Computed values

Within r2SCAN+rVV10, single Sb atom on unsupported 1H-phase MoS₂ monolayer with a Mo vacancy and three of the S atoms bonded to it also missing, cut from the upper face (where it lands from above) is found to have a net atomic charge of Sb from Bader analysis of 0.35 e, a Hirshfeld magnetic moment of Sb of 0.04 μ_B, a N↑ − N↓ of 1 μ_B and a nearest-neighbour Sb–Mo distance of 2.76 Å. Within r2SCAN+rVV10, Sb adatom on free-standing monovacancy graphene (one C atom missing) (where it lands) is found to have a net atomic charge of Sb from Bader analysis of 1.21 e, a Hirshfeld magnetic moment of Sb of 0.05 μ_B, a N↑ − N↓ of 1 μ_B and a nearest-neighbour Sb–C distance of 2.08 Å. Sb single atom on a free-standing 1H-MoTe₂ monolayer with a single O-for-Te substitution in the top Te layer (where it lands from above) was studied in r2SCAN+rVV10, where its net atomic charge of Sb from Bader analysis equals 0.11 e, its Hirshfeld magnetic moment of Sb equals 2.42 μ_B, its N↑ − N↓ equals 3 μ_B and its nearest-neighbour Sb–O distance equals 2.93 Å. Within r2SCAN meta-GGA, a Sb substitutional on Si in α-quartz silicon(IV) oxide (charge -1, atom: Sb with 4 O at 1.98 to 2.09 Å, part of the defect) is found to have a ground-state Bader charge of Sb of 2.03 e. Within r2SCAN meta-GGA, Sb on Si's site at the stacking fault on (0001) in tantalum disilicide in P6₂22, hexagonal (with a shift of 1/6[2-1-10]) is found to have a Q_Bader(Sb), site nearest the fault plane of -0.42 e, a nearest-neighbour distance of Sb at the site closest to the fault plane of 2.694 Å, a Q_Bader(Sb), far from the fault of -0.44 e, a d_NN(Sb) far from the fault of 2.686 Å and a ΔV_rel at a site remote from the fault plane of 9.0 Å3. Sb single atom on a free-standing 1H-MoSe₂ monolayer with a single O-for-Se substitution in the top Se layer (where it lands from below) was studied in r2SCAN+rVV10, where its net atomic charge of Sb from Bader analysis equals 0.08 e, its Hirshfeld magnetic moment of Sb equals 2.60 μ_B, its N↑ − N↓ equals 3 μ_B and its nearest-neighbour Sb–Se distance equals 3.52 Å.